DFT results

| Crystal | Symmetry | Method | Calculated widest gap near the Fermi level [eV] | Calculated gap between filled and empty levels [eV] |
|---|---|---|---|---|
| trigonal Hf2ZrSe6 (hafnium zirconium selenide) | #164 | r2SCAN meta-GGA | 0.447 | 0.447 |